Computed values

According to r²SCAN+rVV10, Sr5Bi2As (space group Pnma) has a distance between the nearest strontium and arsenic atoms of 3.10 Å and a distance between the nearest strontium and bismuth atoms of 3.43 Å.

According to r²SCAN+rVV10, Cs8I3Br4 (space group C2/m) has a distance between the nearest cesium and bromine atoms of 3.63 Å and a distance between the nearest cesium and iodine atoms of 3.73 Å.

According to r2SCAN meta-GGA, La$_{4}$SbN$_{2}$ (space group Cmcm, orthorhombic) has a distance between the nearest lanthanum and nitrogen atoms of 2.46 Å and a distance between the nearest lanthanum and antimony atoms of 3.18 Å.

According to r²SCAN+rVV10, Sr$_{5}$BiP$_{2}$ (space group I4/mcm, tetragonal) has a distance between the nearest strontium and phosphorus atoms of 2.98 Å and a distance between the nearest strontium and bismuth atoms of 3.65 Å.

According to r2SCAN meta-GGA, VCoSi (space group Pnma) has a distance between the nearest cobalt and silicon atoms of 2.23 Å and a distance between the nearest vanadium and silicon atoms of 2.51 Å.

According to r2SCAN meta-GGA, BiMgF$_{6}$ (space group R-3, rhombohedral) has a distance between the nearest magnesium and fluorine atoms of 1.98 Å and a distance between the nearest bismuth and fluorine atoms of 2.14 Å.

According to r2SCAN meta-GGA, La$_{6}$PN$_{4}$ (space group Cmcm, orthorhombic) has a distance between the nearest lanthanum and nitrogen atoms of 2.47 Å and a distance between the nearest lanthanum and phosphorus atoms of 2.97 Å.

According to r²SCAN+U, DyVO$_{3}$ (space group P2$_{1}$/c, monoclinic) has a distance between the nearest vanadium and oxygen atoms of 1.98 Å and a distance between the nearest dysprosium and oxygen atoms of 2.25 Å.

According to r²SCAN+rVV10, Cs$_{6}$Cl$_{5}$ (space group C2/m, monoclinic) has a distance between the nearest cesium and chlorine atoms of 3.45 Å.

At the r²SCAN+rVV10 level, K$_{2}$MgPaS$_{4}$ (space group P2/m, monoclinic) shows a distance between the nearest magnesium and sulfur atoms of 2.70 Å, a distance between the nearest protactinium and sulfur atoms of 2.71 Å and a distance between the nearest potassium and sulfur atoms of 3.13 Å.

At the r2SCAN meta-GGA level, PbAu$_{3}$O$_{6}$ (space group C2/m, monoclinic) shows a distance between the nearest gold and oxygen atoms of 1.97 Å and a distance between the nearest lead and oxygen atoms of 2.41 Å.

At the r²SCAN+rVV10 level, BaN (space group P-1) shows a shortest N–N bond length of 1.30 Å and a distance between the nearest barium and nitrogen atoms of 2.57 Å.

According to r²SCAN+rVV10, Rb$_{4}$U$_{3}$S$_{10}$ (space group Cmmm, orthorhombic) has a distance between the nearest uranium and sulfur atoms of 2.43 Å and a distance between the nearest rubidium and sulfur atoms of 3.32 Å.

According to r2SCAN meta-GGA, Sr$_{5}$NbN$_{4}$F$_{2}$ (space group Amm2, orthorhombic) has a distance between the nearest niobium and nitrogen atoms of 1.96 Å, a distance between the nearest strontium and nitrogen atoms of 2.44 Å and a distance between the nearest strontium and fluorine atoms of 2.54 Å.

According to r²SCAN+rVV10, Mg2ScI6 (space group P-1) has a distance between the nearest magnesium and iodine atoms of 2.91 Å and a distance between the nearest scandium and iodine atoms of 2.97 Å.

According to r²SCAN+rVV10, La$_{7}$TcCl$_{12}$ (space group R-3, rhombohedral) has a distance between the nearest lanthanum and technetium atoms of 2.80 Å and a distance between the nearest lanthanum and chlorine atoms of 2.86 Å.